Simulation summary

Within PBEsol, a neutral Hf vacancy in HfZr3 (space group P-6m2) (36-atom cell) is found to have an electronic density of states near the Fermi level (within about 0.4 eV) of 1.071 states/eV per atom. Within rev-vdW-DF2, 2H-WTe2 (space group P63/mmc) is found to have an electron effective mass of 0.42 m_e. Al$_{2}$SbP (space group No. 160) was studied in HSE06, where its theoretical smallest direct gap equals 1.182 eV. Br at the Se position (site 1 of 2) in Cd$_{3}$S$_{2}$Se (space group No. 156) (1 of 6 replaced) was studied in PET-MAD-S 1.6 (machine-learned potential), where its substitution energy E$_{sub}$ equals 0.00 eV. The (11-20) surface of ZrRuN2 (space group R-3m) (5.0 Å film) was studied in PBEsol (remark: doubtful: it includes the strain energy of another functional's geometry), where its γ$_{surf}$ equals 3.27 J/m2. As measured, ZnS (F-43m) has a band gap of 3.6 eV (sphalerite). Within LDA, zinc-blende ZnS (space group F-43m) is found to have a theoretical smallest direct gap of 1.955 eV. A neutral Si vacancy (site 2 of 2) in NbTi$_{3}$Si$_{4}$ (space group No. 47) (-1.2% biaxial strain in the (001) plane of the ordered structure, 32-atom supercell) was studied in PBE, where its electronic density of states near the Fermi level (within about 0.4 eV) equals 0.637 states/eV per atom. Within r²SCAN, the (100) surface of PtCuAl4 (space group I422) (6.1 Å film) is found to have a vacuum work function of 4.45 eV. Within r²SCAN, rock-salt LaP (space group Fm-3m) (remark: doubtful) is found to have an electronic density of states near the Fermi level (within about 0.2 eV) of 0.046 states/eV per atom. C54-TiSi$_{2}$(010) (10.3 Å thick layer) was studied in revPBE, where its electronic density of states near the Fermi level (within about 0.2 eV) equals 0.538 states/eV per atom. Within PBE, Ag$_{6}$InSn (space group No. 123) is found to have a cell length a of 4.245 Å and a cell length c of 8.527 Å. Cd substituting for Re in ReSi (space group P213) (1 in 16) was studied in PBE (remark: doubtful: it includes the strain energy of another functional's geometry), where its substitution energy E$_{sub}$ equals 2.32 eV. A neutral Mg vacancy (site 4 of 4) in Mg$_{6}$CdZnO$_{8}$ (space group No. 10) (32-atom simulation cell) was studied in r²SCAN, where its net magnetic moment of the simulation cell (spin only) equals 2.001 Bohr magnetons and its highest spin moment of any atom equals 0.224 Bohr magnetons. Ga$_{3}$AsSb$_{2}$(010) (space group No. 44) (6.3 Å thick layer) was studied in r²SCAN, where its mean nearest-neighbor separation equals 2.535 Å, its slab thickness between the outermost nuclei equals 4.761 Å and its shortest interatomic distance d$_{min}$ equals 2.469 Å. Cd3MgZn2O6 (space group P31m) was studied in HSE06@PBE, where its theoretical E$_{gap}$ equals 1.76 eV. Au$_{2}$PbP$_{2}$ (space group No. 63) was studied in r2SCAN+rVV10, where its electronic density of states near the Fermi level (within about 0.4 eV) equals 0.311 states/eV per atom.